bare NiSi(010), in the setting Pnma, whose b is the shortest axis, surface Ni atom (bonded to 6 Si; 2.0 Å below the surface's top heavy atom; one of 4 alike) by RPBE ΔSCF on r2SCAN+rVV10 geometries (remark: its lab check passed, but had no case like this; the thin slab distorts; the surface is metastable, as it has a lower form; its calibration, in a metal, may not carry over) => Ni 2p3/2 core-electron binding energy (CEBE) from EF on a scale anchored to one measured line 853.51 eV
clean NiAl(110), surface Ni atom (bonded to 6 Al and 3 Ni, and to N of the adsorbate; level with the adsorbate-free surface's top heavy atom) beside reacted N2O (split into N2 (on Ni) and O (on Al and Ni)), surface coverage 1.08 nm⁻² by r2SCAN ΔSCF on r2SCAN+rVV10 geometries (remark: its lab check passed, but had no case like this; other products may be lower) => Ni 2p3/2 core-electron binding energy (CEBE) from EF on a scale anchored to one measured line 852.99 eV, ΔBE(Ni 2p3/2) vs. the substrate peak 0.12 eV, initial-state Ni 2p3/2 chemical shift referenced to the substrate signal 0.21 eV, final-state contribution to the Ni 2p3/2 core-level shift relative to the substrate peak -0.09 eV